Relaxed structures from a DFT study of Au on Ga's site at the Ga core of the 30° Shockley partial in GaAs (F-43m)

They can include metastable forms and reference structures, such as a clean host or a free molecule. Learned potentials proposed many of the starting structures, and made any amorphous part.

The defect in the dipole's cell (As288AuGa287), relaxed in r2SCAN:
576
Lattice="21.4436 -19.6645 0.9696 20.3312 19.6645 -0.8532 0 0 16.0337" pbc="T T T"
As 12.493 9.4 -0.35
Ga 28.719 10.232 -0.286
As 17.198 6.129 -0.176
Ga 26.455 6.942 -0.192
As 19.489 9.392 -0.162
As 26.424 9.393 -0.205
Ga 14.828 10.209 -0.231
Ga 21.806 10.205 -0.156
As 14.853 12.669 -0.209
Ga 24.114 13.477 -0.154
As 21.913 2.849 -0.054
Ga 17.265 3.679 -0.107
Ga 24.216 3.668 -0.075
As 24.151 6.121 -0.14
Ga 19.518 6.938 -0.142
As 21.805 12.66 -0.128
Ga 17.182 13.488 -0.143
As 17.242 15.945 -0.07
As 24.137 15.932 -0.084
Ga 19.573 16.779 -0.038
As 12.974 -0.455 0.145
As 19.729 -0.418 0.079
Ga 15.221 0.413 0.062
Ga 22.032 0.397 0.069
Ga 19.869 -2.869 0.188
Ga 12.99 -2.916 0.288
Ga 26.849 -2.873 0.263
As 29.287 -6.95 0.417
As 31.629 -3.613 0.429
Ga 10.729 -6.302 0.466
Ga 31.617 -6.086 0.518
As 10.758 -3.893 0.474
As 8.39 -7 0.593
Ga 6.099 -2.9 0.714
Ga 33.979 -2.817 0.844
As 6.14 -0.426 0.853
Ga 3.902 0.443 0.954
As 41.188 -0.42 1.064
Ga 38.884 0.412 1.103
As 34.124 -0.367 1.211
As 4.218 2.884 1.194
Ga 6.579 3.686 1.263
As 6.634 6.143 1.37
Ga 34.467 3.738 1.473
As 34.517 6.184 1.517
Ga 8.98 6.926 1.563
Ga 11.327 10.245 1.629
As 11.429 2.808 1.686
As 32.168 2.991 1.656
As 13.69 6.127 1.73
Ga 29.899 7.011 1.679
As 29.886 9.448 1.697
As 9.584 -0.62 1.762
Ga 13.745 3.672 1.805
As 27.618 6.137 1.805
Ga 16.019 6.941 1.812
As 16.001 9.397 1.787
As 22.961 9.387 1.846
Ga 18.325 10.212 1.837
Ga 25.27 10.203 1.808
As 25.262 12.654 1.832
As 18.438 2.853 1.923
As 25.378 2.852 1.937
Ga 20.75 3.667 1.939
Ga 27.673 3.679 1.87
As 20.682 6.12 1.872
Ga 22.994 6.933 1.865
As 18.337 12.669 1.865
Ga 20.657 13.488 1.884
Ga 23.021 16.776 1.945
As 30.013 -0.419 2.022
As 20.706 15.945 1.958
As 16.286 -0.416 2.123
As 23.207 -0.425 2.085
Ga 11.768 0.396 2.078
Ga 18.587 0.406 2.087
Ga 25.5 0.398 2.065
As 18.707 -16.791 2.174
Ga 21.025 -15.961 2.153
As 21.097 -13.506 2.239
As 21.041 -3.689 2.203
Ga 16.413 -2.868 2.222
Ga 23.353 -2.876 2.213
Ga 16.488 -12.673 2.296
Ga 23.418 -12.688 2.255
As 16.497 -10.222 2.326
As 23.444 -10.232 2.29
Ga 18.805 -9.408 2.286
Ga 25.769 -9.419 2.338
As 18.786 -6.956 2.275
As 25.762 -6.964 2.317
Ga 14.156 -6.156 2.35
Ga 21.097 -6.142 2.264
As 14.119 -3.702 2.308
As 28.046 -3.689 2.31
Ga 28.088 -6.143 2.393
Ga 9.556 -3.008 2.405
Ga 30.367 -2.831 2.354
Ga 32.149 0.649 2.36
As 30.447 -10.264 2.493
Ga 11.874 -9.436 2.461
As 11.861 -6.994 2.492
As 32.791 -6.945 2.553
Ga 7.232 -6.198 2.612
As 7.25 -3.754 2.664
Ga 7.495 0.416 2.74
Ga 35.131 -6.153 2.751
As 35.185 -3.694 2.824
Ga 37.539 -2.892 2.915
As 2.82 -0.422 2.956
Ga 0.531 0.421 3.002
As 37.777 -0.437 3.106
Ga 35.494 0.371 3.171
As 7.796 2.828 3.256
As 35.606 2.857 3.427
Ga 33.376 6.989 3.545
Ga 10.17 3.586 3.611
As 10.163 6.07 3.6
Ga 31.08 3.845 3.683
As 31.048 6.261 3.677
Ga 12.493 6.927 3.708
As 12.494 9.401 3.66
Ga 28.734 10.228 3.722
As 17.192 6.12 3.832
Ga 26.465 6.948 3.814
As 19.489 9.392 3.844
As 26.431 9.4 3.803
Ga 14.827 10.216 3.777
As 14.847 12.679 3.798
As 14.929 2.852 3.853
As 28.841 2.859 3.864
Ga 17.256 3.667 3.905
Ga 24.225 3.668 3.935
As 24.16 6.123 3.87
Ga 19.513 6.936 3.866
Ga 21.806 10.21 3.851
As 21.815 12.667 3.876
Ga 17.178 13.487 3.872
Ga 24.128 13.489 3.851
As 24.179 15.948 3.918
As 21.923 2.851 3.956
As 17.234 15.943 3.951
Ga 19.561 16.774 3.976
As 19.775 -0.419 4.088
As 26.636 -0.425 4.106
Ga 15.062 0.409 4.095
Ga 22.072 0.4 4.084
Ga 28.921 0.38 4.054
As 22.174 -16.783 4.15
Ga 17.568 -15.963 4.203
Ga 24.505 -15.953 4.171
As 17.58 -3.69 4.224
As 24.533 -3.694 4.24
Ga 19.883 -2.87 4.199
As 12.736 -0.435 4.2
As 17.633 -13.505 4.282
As 24.579 -13.498 4.262
Ga 19.944 -12.684 4.253
Ga 26.912 -12.686 4.332
As 19.962 -10.227 4.287
Ga 15.347 -9.412 4.344
Ga 22.279 -9.411 4.29
As 15.327 -6.963 4.338
As 22.265 -6.957 4.277
Ga 17.631 -6.142 4.281
Ga 24.586 -6.147 4.306
Ga 12.942 -2.884 4.3
Ga 26.852 -2.871 4.281
As 13.047 -10.24 4.429
As 26.948 -10.225 4.356
As 29.297 -6.938 4.423
As 31.658 -3.588 4.426
Ga 29.283 -9.41 4.469
Ga 10.67 -6.139 4.484
Ga 31.628 -6.072 4.517
As 10.637 -3.659 4.497
As 8.382 -6.988 4.603
Ga 6.166 -2.897 4.713
Ga 34.042 -2.851 4.837
As 6.412 -0.435 4.807
Ga 4.086 0.419 4.919
Ga 32.262 0.647 4.853
As 41.154 -0.425 5.101
As 34.395 -0.432 5.217
Ga 38.869 0.418 5.157
As 4.244 2.875 5.189
Ga 6.593 3.678 5.255
As 6.645 6.139 5.365
Ga 34.513 3.76 5.458
As 34.535 6.199 5.529
As 32.235 2.975 5.631
Ga 8.985 6.929 5.563
Ga 11.328 10.253 5.635
As 11.386 2.785 5.716
As 13.678 6.11 5.742
Ga 29.907 7 5.712
As 29.89 9.44 5.714
Ga 13.724 3.648 5.822
As 27.621 6.137 5.813
Ga 16.011 6.929 5.818
As 16 9.386 5.788
Ga 18.325 10.204 5.844
Ga 25.265 10.2 5.815
As 25.254 12.65 5.845
As 18.441 2.855 5.929
As 25.388 2.852 5.949
Ga 20.751 3.67 5.944
Ga 27.683 3.68 5.854
As 20.681 6.122 5.878
Ga 22.993 6.935 5.868
As 22.957 9.388 5.852
As 18.343 12.66 5.868
Ga 20.662 13.485 5.888
Ga 23.032 16.781 5.939
As 30.278 -0.343 6.019
As 20.718 15.941 5.957
As 16.306 -0.421 6.071
As 23.227 -0.42 6.117
Ga 18.599 0.406 6.061
Ga 25.53 0.4 6.112
As 18.713 -16.784 6.192
Ga 21.029 -15.953 6.167
As 21.099 -13.498 6.249
As 21.049 -3.684 6.218
Ga 16.413 -2.873 6.215
Ga 23.363 -2.871 6.228
Ga 16.504 -12.663 6.304
Ga 23.419 -12.675 6.265
As 16.504 -10.213 6.34
As 23.45 -10.219 6.297
Ga 18.813 -9.401 6.298
Ga 25.777 -9.405 6.348
As 18.79 -6.949 6.289
As 25.778 -6.947 6.325
Ga 14.161 -6.16 6.343
Ga 21.103 -6.137 6.276
As 14.12 -3.708 6.285
As 28.084 -3.66 6.314
Ga 11.627 0.385 6.273
Ga 11.875 -9.442 6.434
As 11.864 -7.001 6.432
Ga 28.108 -6.121 6.4
Ga 30.41 -2.782 6.351
As 30.45 -10.26 6.499
As 32.79 -6.935 6.561
Ga 7.222 -6.204 6.627
Ga 9.522 -3.005 6.621
As 7.222 -3.765 6.708
Ga 35.133 -6.155 6.769
As 35.184 -3.695 6.856
Ga 37.533 -2.88 6.936
As 2.879 -0.417 6.896
Ga 7.348 0.436 6.94
Ga 0.594 0.424 6.96
As 37.731 -0.418 7.162
Ga 35.448 0.463 7.25
As 9.515 -0.612 7.251
As 7.755 2.854 7.283
As 35.607 2.915 7.454
Ga 10.146 3.602 7.632
As 10.153 6.08 7.61
Ga 33.376 7.001 7.555
Ga 31.103 3.721 7.676
As 31.078 6.179 7.683
Ga 12.488 6.93 7.715
As 12.493 9.402 7.665
Ga 28.715 10.238 7.719
As 17.196 6.13 7.84
Ga 26.455 6.939 7.82
As 26.423 9.391 7.808
Ga 14.831 10.201 7.78
As 14.861 12.657 7.797
As 14.95 2.851 7.859
As 28.833 2.888 7.876
Ga 17.263 3.68 7.909
Ga 24.22 3.669 7.939
As 24.15 6.122 7.875
Ga 19.516 6.94 7.874
As 19.488 9.393 7.854
Ga 21.803 10.207 7.86
As 21.803 12.662 7.889
Ga 17.189 13.48 7.874
Ga 24.112 13.48 7.862
As 17.257 15.936 7.947
As 24.135 15.934 7.932
Ga 29.101 0.454 8.034
As 21.916 2.85 7.962
Ga 19.587 16.775 7.98
As 19.737 -0.415 8.1
As 26.778 -0.404 8.109
Ga 15.216 0.413 8.078
Ga 22.044 0.398 8.094
As 22.191 -16.781 8.152
Ga 17.587 -15.951 8.223
Ga 24.519 -15.952 8.17
As 17.565 -3.683 8.233
As 24.56 -3.677 8.248
Ga 19.872 -2.866 8.206
As 12.97 -0.456 8.161
As 17.642 -13.494 8.295
As 24.586 -13.497 8.262
Ga 19.952 -12.676 8.265
Ga 26.921 -12.693 8.334
As 19.972 -10.22 8.297
Ga 22.288 -9.403 8.3
As 15.314 -6.955 8.349
As 22.279 -6.948 8.285
Ga 17.621 -6.136 8.291
Ga 24.601 -6.133 8.314
Ga 12.988 -2.916 8.304
Ga 26.887 -2.857 8.29
As 13.029 -10.214 8.439
As 26.952 -10.229 8.362
Ga 15.339 -9.407 8.353
As 29.297 -6.936 8.433
As 31.645 -3.584 8.445
Ga 29.284 -9.411 8.477
Ga 10.728 -6.301 8.48
Ga 31.626 -6.071 8.531
As 10.756 -3.892 8.489
As 8.388 -6.995 8.604
Ga 6.097 -2.897 8.73
Ga 34.011 -2.841 8.857
As 6.138 -0.424 8.87
Ga 3.9 0.445 8.971
As 41.254 -0.427 9.084
Ga 38.977 0.416 9.124
As 34.262 -0.388 9.225
As 4.216 2.886 9.21
Ga 6.578 3.686 9.279
As 6.634 6.143 9.386
Ga 34.525 3.774 9.51
As 34.537 6.211 9.542
Ga 8.979 6.925 9.578
Ga 11.325 10.247 9.644
As 11.427 2.808 9.702
As 32.219 3.047 9.73
As 13.689 6.127 9.745
Ga 29.894 7.029 9.67
As 29.883 9.462 9.698
As 9.581 -0.62 9.777
Ga 13.744 3.672 9.821
As 27.62 6.141 9.815
Ga 16.018 6.942 9.829
As 16 9.397 9.804
Ga 25.269 10.204 9.821
As 25.261 12.656 9.847
As 18.436 2.856 9.938
As 25.381 2.854 9.948
Ga 27.672 3.683 9.89
As 20.68 6.123 9.887
Ga 22.992 6.936 9.879
As 22.96 9.389 9.861
Ga 18.325 10.21 9.856
As 18.338 12.666 9.885
Ga 20.658 13.486 9.904
Ga 20.748 3.67 9.952
As 20.708 15.942 9.981
Ga 23.024 16.775 9.966
As 16.282 -0.415 10.137
As 23.248 -0.416 10.096
Ga 11.765 0.396 10.094
Ga 18.581 0.408 10.099
Ga 25.56 0.402 10.085
As 18.734 -16.786 10.201
Ga 21.044 -15.953 10.175
As 21.052 -3.681 10.218
Ga 16.412 -2.866 10.238
Ga 23.366 -2.868 10.228
As 30.179 -0.373 10.167
As 21.108 -13.498 10.258
Ga 16.509 -12.657 10.317
Ga 23.428 -12.68 10.273
As 16.506 -10.209 10.345
As 23.453 -10.223 10.306
Ga 18.815 -9.398 10.303
As 18.794 -6.947 10.291
As 25.777 -6.949 10.335
Ga 21.106 -6.133 10.279
As 14.118 -3.7 10.323
As 28.086 -3.662 10.336
Ga 32.36 0.699 10.347
Ga 25.778 -9.408 10.355
Ga 14.157 -6.153 10.365
Ga 28.106 -6.125 10.413
Ga 9.555 -3.008 10.42
Ga 30.427 -2.825 10.413
As 30.446 -10.264 10.509
Ga 11.874 -9.431 10.474
As 11.861 -6.99 10.506
As 32.788 -6.943 10.571
Ga 7.231 -6.196 10.626
As 7.248 -3.753 10.68
Ga 35.139 -6.184 10.756
As 35.203 -3.736 10.826
Ga 7.492 0.416 10.758
Ga 37.553 -2.906 10.93
As 2.834 -0.424 10.982
Ga 0.55 0.42 11.036
As 37.865 -0.455 11.106
Ga 35.616 0.382 11.159
As 7.794 2.828 11.273
As 35.626 2.859 11.464
Ga 10.169 3.585 11.627
As 10.162 6.068 11.616
Ga 33.378 7.007 11.567
Ga 31.02 3.926 11.693
As 31.034 6.325 11.674
Ga 12.492 6.926 11.723
As 12.492 9.399 11.675
Ga 28.732 10.232 11.732
Ga 26.462 6.952 11.826
As 26.43 9.404 11.815
Ga 14.825 10.212 11.797
As 14.843 12.674 11.82
As 14.929 2.853 11.869
As 28.82 2.878 11.889
Ga 17.256 3.669 11.921
Ga 24.22 3.671 11.946
As 17.191 6.123 11.85
As 24.159 6.125 11.881
Ga 19.513 6.937 11.883
As 19.489 9.392 11.863
Ga 21.807 10.209 11.869
As 21.815 12.666 11.896
Ga 17.175 13.481 11.891
Ga 24.128 13.487 11.869
As 24.18 15.947 11.938
As 21.919 2.853 11.966
As 17.231 15.937 11.976
Ga 19.559 16.771 11.999
As 19.773 -0.417 12.093
As 26.689 -0.41 12.131
Ga 15.06 0.409 12.11
Ga 22.069 0.402 12.08
As 22.181 -16.783 12.175
Ga 17.583 -15.959 12.229
Ga 24.509 -15.953 12.192
As 17.581 -3.687 12.238
Ga 19.884 -2.868 12.211
As 12.735 -0.435 12.216
Ga 28.994 0.409 12.183
As 17.642 -13.5 12.304
As 24.58 -13.499 12.281
Ga 19.951 -12.68 12.271
Ga 26.912 -12.689 12.349
As 19.966 -10.223 12.305
Ga 22.283 -9.408 12.306
As 22.269 -6.953 12.293
Ga 17.634 -6.138 12.296
Ga 24.59 -6.141 12.323
As 24.543 -3.686 12.254
Ga 12.941 -2.883 12.316
Ga 26.865 -2.863 12.303
As 13.049 -10.225 12.445
As 26.945 -10.229 12.374
Ga 15.35 -9.403 12.36
As 15.329 -6.956 12.354
As 29.29 -6.948 12.444
Ga 29.28 -9.417 12.486
Ga 10.67 -6.137 12.499
Ga 31.618 -6.088 12.546
As 10.637 -3.658 12.513
As 31.646 -3.614 12.485
As 8.381 -6.985 12.616
Ga 6.168 -2.9 12.733
Ga 34.037 -2.926 12.825
As 6.415 -0.437 12.829
Ga 4.089 0.416 12.946
As 34.374 -0.514 13.036
Au 32.262 0.679 12.978
As 41.155 -0.428 13.13
Ga 38.867 0.41 13.191
As 4.246 2.873 13.21
Ga 6.594 3.676 13.274
As 6.643 6.135 13.383
Ga 34.457 3.769 13.472
As 34.534 6.211 13.545
As 32.149 3.084 13.607
Ga 8.984 6.924 13.58
As 11.387 2.785 13.734
Ga 29.896 7.021 13.731
As 29.884 9.456 13.729
Ga 11.326 10.243 13.654
Ga 13.725 3.648 13.839
As 13.678 6.11 13.759
As 27.612 6.15 13.828
Ga 16.01 6.931 13.838
As 15.997 9.389 13.811
Ga 25.268 10.199 13.832
As 18.441 2.855 13.944
Ga 27.658 3.697 13.879
As 20.683 6.121 13.894
Ga 22.995 6.934 13.885
As 22.96 9.386 13.87
Ga 18.324 10.204 13.863
As 25.256 12.649 13.862
As 18.341 12.661 13.889
Ga 20.661 13.484 13.907
As 25.369 2.854 13.959
Ga 20.752 3.669 13.959
As 20.715 15.94 13.979
Ga 23.031 16.779 13.959
As 16.307 -0.42 14.084
As 23.198 -0.424 14.113
Ga 18.6 0.407 14.071
Ga 25.489 0.399 14.097
As 18.713 -16.792 14.217
Ga 21.028 -15.958 14.191
As 21.043 -3.687 14.231
Ga 16.414 -2.872 14.231
Ga 23.355 -2.874 14.237
As 30.259 -0.377 14.167
As 21.095 -13.504 14.269
Ga 16.502 -12.655 14.321
Ga 23.414 -12.682 14.284
As 23.442 -10.228 14.315
Ga 18.812 -9.4 14.315
As 25.762 -6.965 14.343
As 18.789 -6.949 14.305
Ga 21.1 -6.139 14.291
As 14.12 -3.706 14.302
As 28.057 -3.693 14.336
Ga 11.63 0.385 14.291
As 16.504 -10.207 14.356
Ga 25.767 -9.419 14.366
As 11.864 -6.996 14.449
Ga 14.161 -6.158 14.36
Ga 28.087 -6.145 14.42
Ga 30.366 -2.795 14.405
As 30.447 -10.267 14.517
Ga 11.874 -9.437 14.452
As 32.784 -6.95 14.583
Ga 7.226 -6.209 14.647
Ga 9.524 -3.006 14.639
As 7.225 -3.77 14.727
Ga 35.123 -6.16 14.792
As 35.163 -3.702 14.882
Ga 37.508 -2.882 14.949
As 2.869 -0.418 14.921
Ga 0.579 0.418 14.992
Ga 7.352 0.435 14.959
As 37.627 -0.415 15.149
Ga 35.289 0.431 15.208
As 9.518 -0.613 15.27
As 7.758 2.854 15.302
As 35.555 2.886 15.449
As 10.154 6.079 15.628
Ga 33.361 6.999 15.571
Ga 10.148 3.602 15.65
Ga 31.052 3.748 15.677
As 31.054 6.201 15.703
Ga 12.489 6.928 15.733
As 14.952 2.851 15.877
As 28.794 2.874 15.883
Ga 28.932 0.416 16.01
As 26.649 -0.425 16.111
As 22.189 -16.786 16.174
Ga 17.544 -15.971 16.229
Ga 24.517 -15.957 16.19
As 17.563 -3.685 16.25
As 17.624 -13.51 16.309
As 24.583 -13.503 16.281
Ga 19.937 -12.689 16.281
As 19.961 -10.232 16.314
Ga 22.277 -9.415 16.317
As 22.264 -6.961 16.302
Ga 17.619 -6.138 16.307
Ga 24.583 -6.149 16.331
As 24.531 -3.695 16.263
Ga 26.917 -12.699 16.351
As 26.946 -10.237 16.38
Ga 15.334 -9.408 16.37
As 15.312 -6.956 16.366
As 13.024 -10.215 16.456
Ga 29.279 -9.42 16.495
